Calculated properties

## Au₃Ag₂In₂ (P-1)
DFT-PBEsol results
remark: doubtful: it relaxed to a cell whose proportions differ from the given one's by over 8%; without LO-TO splitting
top zone-centre optical mode: 143 cm^-1

## γ-molybdenum monocarbide (P-6m2), Ta on the Mo site (Ta_{Mo}), 1 in 18
SOGGA results
remark: doubtful: it includes the strain energy of another functional's geometry
energy of substitution: -0.09 eV

## V₄PdS₈ (I-4m2)
DFT (r2SCAN) results
electronic DOS in a window of about ±0.4 eV centered on the Fermi energy: 0.930 states/eV per atom

## SrYAgSe₃ (P2₁/m), (001)-oriented surface, 8.9 Å film
DFT-PBEsol results
specific surface energy: 0.41 J/m^2